First-principles data

r²SCAN+rVV10 predicts that C7H5AgN2 (P21/c) has an average net Bader charge per Ag atom of 0.54 e, an average net Bader charge per C atom of 0.25 e, an average net Bader charge per N atom of -1.29 e and an average net Bader charge per H atom of 0.06 e. r2SCAN gives TaW2MnB4 (#25) an average net Bader charge per Ta atom of 1.34 e, an average net Bader charge per W atom of 0.71 e, an average net Bader charge per Mn atom of 0.75 e and an average net Bader charge per B atom of -0.88 e. r2SCAN gives LaSc2Pd3 (P4/mmm) an average net Bader charge per La atom of 1.22 e, an average net Bader charge per Sc atom of 1.60 e and an average net Bader charge per Pd atom of -1.47 e. r2SCAN predicts that CoSnSb (#31) has an average net Bader charge per Co atom of -0.28 e, an average net Bader charge per Sn atom of 0.26 e and an average net Bader charge per Sb atom of 0.02 e.